Calculated properties

a single Mn adatom on bare InP(110); GGA-PBEsol (remark: the same calculation in r2SCAN+rVV10 missed its lab check on barriers; the adatom is metastable, as it's lower once it enters or rearranges the surface; it may sink or react before it hops); ΔE_hop, second easiest direction 1.270 eV
single B adatom on the Mo(211) surface; GGA-PBEsol (remark: the same calculation in r2SCAN+rVV10 missed its lab check on barriers; the saddle lies beneath the surface); ΔE_hop, second easiest direction 1.883 eV